DFT results

Formula	Case	Theory	Remark	Relaxation contribution to the Al 2p3/2 chemical shift with respect to the substrate peak [eV]
AlN(0001), with three F for every four top Al atoms	surface Al atom (bonded to 3 N, and to O of the adsorbate; 1.9 Å below the adsorbate-free surface's top heavy atom; one of 2 alike) beside intact adsorbed acetic acid, coverage 1.00 per nm²	r2SCAN ΔSCF on r2SCAN+rVV10 geometries	its lab check passed, but had no case like this; the slab has an unscreened polarization field; a bond of the surface opens	0.24